First-principles data

a-HfO2/a-InGa3Zn2O8 interface with a nearby oxygen vacancy, 2.5 Å into the amorphous InGa3Zn2O8 from interface 1
functional: TASK
remark: one site in one model; the glass itself may hold the carrier; includes a wider rearrangement of the stack; a lower structure may be missing; the same calculation in HSE06 missed its lab check
(+2/0) charge transition level above the a-InGa3Zn2O8 VBM: 2.03 eV

a-Al2O3/a-InGa3Zn2O8 interface with a nearby oxygen vacancy, 4.0 Å into the amorphous InGa3Zn2O8 from interface 1, at a site bonded to 2 Ga + 1 In
functional: DFT (r2SCAN)
remark: one site in one model; the glass itself may hold the carrier; a nearby site is lower; a lower state of another sort isn't counted; not converged with the cell's size; a lower structure may be missing; the same calculation in HSE06 missed its lab check
(+2/0) charge transition level above the a-InGa3Zn2O8 VBM: 1.48 eV